KYO$_{2}$ (potassium yttrium oxide) (space group #166) was studied in MACE-MPA-0 (machine-learned potential), where its volume equals 16.6 Å³ per atom.
Within MACE-MPA-0 (machine-learned potential), HfZrTi2O8 (space group C222) (+0.8% uniaxial strain along [001]) is found to have a volume of 13.2 Å³ per atom.